{"formula": "Mg3Zr2", "sg": "R-3m", "case": "(10-11) surface, 11.0 Å film", "xc": "HSE12s", "electron work function [eV]": 3.70}
{"formula": "SrPt2CuSi2", "case": "(10-10)-oriented film, ~11 Å thick, indexed on the ordered crystal's axes, outermost Pt replaced by Pd", "xc": "HSE12", "remark": "doubtful", "electron work function [eV]": 4.33}
{"formula": "La6PSb5(010) slab", "sg": "C2/m, monoclinic", "case": "film thickness 13.5 Å", "xc": "DFT-r2SCAN", "electron work function [eV]": 3.71}
{"formula": "Fe5PtPdNi3", "sg": "Amm2", "case": "(010) surface, 3.6 Å film", "xc": "BLYP", "electron work function [eV]": 4.14}
{"formula": "Hf2CoNi6", "case": "(001)-oriented film, ~12 Å thick, indexed on the ordered crystal's axes, outermost Ni replaced by Pt", "xc": "DFT-r2SCAN", "remark": "doubtful", "electron work function [eV]": 5.26}
{"formula": "YAu2In", "case": "(110)-oriented film, around 7 angstroms thick, outermost gold swapped out for mercury", "xc": "DFT-HSE06", "electron work function [eV]": 4.25}
{"formula": "Ti2TaFe(110) slab", "sg": "P4/mmm, tetragonal", "case": "film thickness 6.3 Å", "xc": "DFT-HSE06", "electron work function [eV]": 4.30}
{"formula": "MnPt2Ni9", "case": "(0001)-oriented film, ~12 Å thick ({111} of the parent cubic lattice), outermost Ni replaced by Fe", "xc": "DFT-PBEsol", "electron work function [eV]": 5.22}
{"formula": "RuCoNi(100) slab", "sg": "C2/m, monoclinic", "case": "film thickness 10.5 Å", "xc": "SOGGA", "electron work function [eV]": 4.53}
{"formula": "VSn2", "case": "(0001)-oriented film, film thickness ~7 Å", "xc": "DFT-HSE06", "remark": "doubtful", "electron work function [eV]": 4.21}
{"formula": "ZrAuGa", "sg": "F-43m", "case": "(110) surface, 13.2 Å film", "xc": "DFT-PBEsol", "electron work function [eV]": 3.96}
{"formula": "Y2CrMoCSi2(010) slab", "sg": "Cm, monoclinic", "case": "film thickness 9.3 Å", "xc": "DFT-r2SCAN", "electron work function [eV]": 3.81}
{"formula": "Ti2MoAu", "sg": "Fm-3m", "case": "(110) surface, 6.7 Å film", "xc": "HISS", "electron work function [eV]": 4.60}
{"formula": "Mn3Pt(111) slab", "sg": "Pm-3m, cubic", "case": "film thickness 6.2 Å", "xc": "DFT-r2SCAN", "remark": "doubtful", "electron work function [eV]": 4.67}
{"formula": "NbPdSi", "sg": "Pnma", "case": "(010) surface, 7.5 Å film", "xc": "rMS-RPBEl", "electron work function [eV]": 4.19}
{"formula": "Sr4Sb2N(100) slab", "sg": "I4/mmm, tetragonal", "case": "film thickness 10.0 Å", "xc": "HISS", "electron work function [eV]": 3.95}
{"formula": "Ta4C2N(11-20) slab", "sg": "R-3m, rhombohedral", "case": "film thickness 4.7 Å", "xc": "DFT (LDA)", "electron work function [eV]": 3.71}
{"formula": "Zr2Ti2CrN5(110) slab", "sg": "I4mm, tetragonal", "case": "film thickness 6.6 Å", "xc": "DFT-PBEsol", "remark": "not the ground state", "electron work function [eV]": 2.82}
{"formula": "Hf2Rh2In(100) slab", "sg": "P4/mbm, tetragonal", "case": "film thickness 11.3 Å", "xc": "DFT-PBEsol", "electron work function [eV]": 3.79}
{"formula": "Ba5O4", "sg": "I4/m", "case": "(100) surface, 8.7 Å film", "xc": "DFT-HSE06", "electron work function [eV]": 2.03}
{"formula": "MgPdGa(010) slab", "sg": "Pnma, orthorhombic", "case": "film thickness 4.2 Å", "xc": "GAM", "electron work function [eV]": 3.94}
{"formula": "UB2C", "sg": "Pmma", "case": "(001) surface, 4.1 Å film", "xc": "DFT-r2SCAN", "electron work function [eV]": 4.48}
{"formula": "Zr2Pt2Ga", "sg": "C2/c", "case": "(100) surface, 17.7 Å film", "xc": "r2SCAN+SOC", "electron work function [eV]": 3.87}
{"formula": "HfZrBi(100) slab", "sg": "Pnma, orthorhombic", "case": "film thickness 11.2 Å", "xc": "DFT-r2SCAN", "electron work function [eV]": 3.17}